Q: What does PET-MAD-S 1.6 (machine-learned potential) give for cubic LAO?
A: The lowest optical phonon at the zone centre (negative if imaginary) is 154.8 cm⁻¹.